DFT results

Calculations on SiOC(CH3)(CHC(CH3)(O))_ad → acac_ad + Si_ad on platinum (111) (acac: acetylacetonate) with optB88-vdW//rev-vdW-DF2 (remark: the same calculation in rev-vdW-DF2 missed its lab check) yield an ETS − EIS, with the adsorbed reactant as initial state of 0.88 eV.

With RPBE//rev-vdW-DF2, we obtain for Al(CH₂CHCH₂)Cl₂* → AlCl₂* + CH₂CHCH₂* on Al-terminated NiAl(100) an ETS − EIS, with the adsorbed reactant as initial state of 0.09 eV and an apparent activation barrier, referenced to the gas-phase reactant of -1.84 eV.

With rev-vdW-DF2, we obtain for the dissociation of adsorbed MoF6 into adsorbed MoF5 and F on I-covered, Si-terminated tetragonal MoSi2(112) (4.8 I nm⁻²) (1.24 nm² cell) (remark: this method missed its lab check on clean surfaces' barriers; the surface itself rearranges; the layer rearranges into a higher form than its reference, and a lower one may exist; a ligand has nearly left the adsorbed molecule) an ETS − EIS, with the adsorbed reactant as initial state of 0.25 eV.

Calculations on the reaction CH3CH2OH* → CH3CH2O* + H* on Ru(0001) precovered with 1.9 (MeCp) per nm² (1.59 nm² cell) with optB88-vdW//rev-vdW-DF2 (remark: the same calculation in rev-vdW-DF2 missed its lab check on clean surfaces' barriers) yield an ETS − EIS, with the adsorbed reactant as initial state of 0.57 eV and an ETS − E(separately adsorbed products) of 1.31 eV.

Calculations on the acetylacetonate complex Ir(acac)(CO)2* splitting into Ir(acac)(CO)* and CO* on Ir(111) precovered to 11.2 Al per nm² (1.61 nm² cell, acac: acetylacetonate) with optB88-vdW//rev-vdW-DF2 (remark: the same calculation in rev-vdW-DF2 missed its lab check on clean surfaces' barriers; the surface itself rearranges; a bond is so stretched that an adsorbate may be little more than its pieces; the layer rearranges into a higher form than its reference, and a lower one may exist; it may split as it lands; the search may have missed a lower arrangement of the layer; a lower path, on which other bonds change too, may exist; DFT didn't follow the whole path) yield an ETS − EIS, with the adsorbed reactant as initial state of 0.68 eV.

With RPBE//rev-vdW-DF2, we obtain for the reaction Ti(N(CH3)2)2Cl2* → Ti(CH3NCH2)(N(CH3)2)Cl2* + H* on Al-terminated Al3Ti(110) precovered with 5.0 C2H5 per nm² (1.4 nm² cell) (remark: the barrier may be too high, as the path starts above the reactants' lowest state; the program warned about an electronic state; the layer rearranges into a higher form than its reference, and a lower one may exist; the reactant is unbound in this method, so this means little) an ETS − EIS, with the adsorbed reactant as initial state of 2.79 eV.

With rev-vdW-DF2, we obtain for scission of surface-bound CH3CH into surface-bound CH3 and CH on the Co/Si termination of CoSi2(110) (remark: this method missed its lab check) an ETS − EIS, with the adsorbed reactant as initial state of 2.03 eV.

With optB88-vdW//rev-vdW-DF2, we obtain for CH3CCH(a) → CH3CC(a) + H(a) on Ti5Si3(0001)-Si/Ti (remark: the same calculation in rev-vdW-DF2 missed its lab check; the program warned about an electronic state) an ETS − EIS, with the adsorbed reactant as initial state of 1.19 eV and an apparent activation barrier, referenced to the gas-phase reactant of -2.99 eV.

With rev-vdW-DF2, we obtain for the reaction AlHF* → AlF* + H* on Al-terminated Ni2Al3(10-11) (remark: this method missed its lab check) an ETS − EIS, with the adsorbed reactant as initial state of 0.40 eV.

Calculations on the reaction MoO2(acac)2* → MoO2(acac)* + acac* on Mo(110) precovered with 24.0 B per nm² (1.75 nm² cell, acac: acetylacetonate) with optB88-vdW//rev-vdW-DF2 (remark: the same calculation in rev-vdW-DF2 missed its lab check on clean surfaces' barriers; a ligand has nearly left the adsorbed molecule; the search may have missed a lower arrangement of the layer; the saddle is mainly another motion than the bond's breaking) yield an ETS − EIS, with the adsorbed reactant as initial state of 1.21 eV.

With r2SCAN+rVV10//rev-vdW-DF2, we obtain for the reaction AlH2(dmap)* → AlH2* + dmap* on Al/Cu-terminated η2-CuAl(001) (axes b < c < a) (dmap: 1-dimethylamino-2-propoxide) (remark: the same calculation in rev-vdW-DF2 missed its lab check) an ETS − EIS, with the adsorbed reactant as initial state of 2.10 eV and an apparent activation barrier, referenced to the gas-phase reactant of -0.93 eV.

With rev-vdW-DF2, we obtain for the elementary step *SiBr2I → *SiBr2 + *I on the Si/Ti-terminated (131) facet of TiSi2 (C54 structure, a < b < c) (remark: this method missed its lab check; a reactant or product has no intact minimum) an ETS − EIS, with the adsorbed reactant as initial state of 0.03 eV.

With rev-vdW-DF2, we obtain for the reaction SiI2OH* → SiI2* + OH* on Si-terminated Mo5Si3(110) (remark: this method missed its lab check) an ETS − EIS, with the adsorbed reactant as initial state of 0.53 eV.

With rev-vdW-DF2, we obtain for the reaction HfCp2N* → HfCp2* + N* on Hf/N-terminated HfN(100) (remark: this method missed its lab check; an adsorbate's ring lies on the surface, and has nearly left its metal; the barrier may be far too high, as the path may not begin at the reactant's lowest pose) an ETS − EIS, with the adsorbed reactant as initial state of 2.67 eV.

With rev-vdW-DF2, we obtain for the step HF* → F* + H* on HfSi(210) (Si termination, axes b < c < a) (remark: this method missed its lab check) an ETS − EIS, with the adsorbed reactant as initial state of 0.03 eV and an apparent activation barrier, referenced to the gas-phase reactant of -0.61 eV.

With rev-vdW-DF2, we obtain for Ti(cyclo[CCHCHCHCH])* dissociation on N/Ti-terminated TiN(100) (yielding Ti* + cyclo[CCHCHCHCH]*) (remark: this method missed its lab check) an ETS − EIS, with the adsorbed reactant as initial state of 2.98 eV.

With optB88-vdW//rev-vdW-DF2, we obtain for the reaction Rh(C2H4)2(Cp)* → Rh(cyclo[CCHCHCHCH])(C2H4)2* + H* on Rh(211) (remark: the same calculation in rev-vdW-DF2 missed its lab check; an adsorbate's ring lies on the surface, and has nearly left its metal; the barrier may be far too high, as the path may not begin at the reactant's lowest pose; only an estimate, as no saddle converged) an ETS − EIS, with the adsorbed reactant as initial state of 0.55 eV.

Calculations on the reaction Al(C2H5)2(Cp)* → Al(C2H5)(Cp)* + C2H5* on Al/Cu-terminated θ-CuAl2(101) with rev-vdW-DF2 (remark: this method missed its lab check) yield an ETS − EIS, with the adsorbed reactant as initial state of 0.43 eV and an apparent activation barrier, referenced to the gas-phase reactant of -0.92 eV.

Calculations on the reaction Al(MeCp)I2* → Al(MeCp)I* + I* on Al-terminated D023-ZrAl3(110) with r2SCAN+rVV10//rev-vdW-DF2 (remark: the same calculation in rev-vdW-DF2 missed its lab check) yield an ETS − EIS, with the adsorbed reactant as initial state of 0.15 eV and an apparent activation barrier, referenced to the gas-phase reactant of -2.30 eV.

Calculations on the reaction SiH3N(CH3)2* → N(CH3)2* + SiH3* on Ru/Si-terminated CsCl-type RuSi(110) precovered with 4.1 N(CH3)2 per nm² (0.97 nm² cell) with RPBE//rev-vdW-DF2 (remark: the surface itself rearranges; the layer rearranges into a higher form than its reference, and a lower one may exist; a pose with a barely broken bond is lower; an adsorbed state may be short-lived; the saddle has no imaginary mode on a rigid slab; further bonds break past the saddle; the reactant is unbound in this method, so this means little) yield an ETS − EIS, with the adsorbed reactant as initial state of 2.17 eV.

Calculations on the formation of SiHCl2* and H* from SiH2Cl2* on the Co/Si-terminated CoSi(100) slab at an initial coverage of 13.7 Si* per nm² (1.17 nm² cell) with r2SCAN+rVV10//rev-vdW-DF2 (remark: the same calculation in rev-vdW-DF2 missed its lab check on clean surfaces' barriers; the slab's lower magnetic state isn't used) yield an ETS − EIS, with the adsorbed reactant as initial state of 0.50 eV, an ETS − E(separately adsorbed products) of 1.53 eV and an apparent activation barrier, referenced to the gas-phase reactant of 0.08 eV.

With r2SCAN+rVV10//rev-vdW-DF2, we obtain for the reaction Si2Cl6* → SiCl2SiCl3* + Cl* on Ni-terminated δ-Ni2Si(100) (axes b < a < c) precovered with 22.9 Ni per nm² (1.05 nm² cell) (remark: the same calculation in rev-vdW-DF2 missed its lab check on clean surfaces' barriers; may include the slab's own magnetism; the saddle is mainly another motion than the bond's breaking) an ETS − EIS, with the adsorbed reactant as initial state of 0.06 eV and an apparent activation barrier, referenced to the gas-phase reactant of -1.48 eV.

With optB88-vdW//rev-vdW-DF2, we obtain for the dissociation of adsorbed SiClI to adsorbed SiCl and I on Sc/Si-terminated ScSi(010) (unit cell with c < a < b) (remark: the same calculation in rev-vdW-DF2 missed its lab check) an ETS − EIS, with the adsorbed reactant as initial state of 0.20 eV.

With RPBE//rev-vdW-DF2, we obtain for the reaction Si2H6* → 2 SiH3* on Ni/Si-terminated NiSi(010) (axes b < a < c) (remark: an adsorbate has partly split) an ETS − EIS, with the adsorbed reactant as initial state of 0.34 eV.

With r2SCAN+rVV10//rev-vdW-DF2, we obtain for scission of surface-bound RuO(OH) into surface-bound RuO and OH on the Al/Ru termination of RuAl(110) (remark: the same calculation in rev-vdW-DF2 missed its lab check; the slab's lower magnetic state isn't used) an ETS − EIS, with the adsorbed reactant as initial state of 0.55 eV.

Calculations on decomposition of adsorbed W(CH3)2(CH) to adsorbed W(CH3)(CH) and adsorbed CH3 on the W(110) surface with optB88-vdW//rev-vdW-DF2 (remark: the same calculation in rev-vdW-DF2 missed its lab check; an earlier saddle may be higher) yield an ETS − EIS, with the adsorbed reactant as initial state of 0.56 eV.

With RPBE//rev-vdW-DF2, we obtain for the reaction TaCp2* → Ta(cyclo[CCHCHCHCH])(Cp)* + H* on N-terminated ε-TaN(10-11) (remark: the barrier may be too low, as DFT didn't follow the whole path; the barrier may be far too high, as the path may not begin at the reactant's lowest pose) an ETS − EIS, with the adsorbed reactant as initial state of 0.65 eV.

With optB88-vdW//rev-vdW-DF2, we obtain for the reaction TaI5* → TaI4* + I* on Al-terminated Al3Ta(110) precovered with 3.6 CH3CH(CH2)CH3 per nm² (1.4 nm² cell) (remark: the same calculation in rev-vdW-DF2 missed its lab check on clean surfaces' barriers; the layer rearranges into a higher form than its reference, and a lower one may exist) an ETS − EIS, with the adsorbed reactant as initial state of 0.05 eV.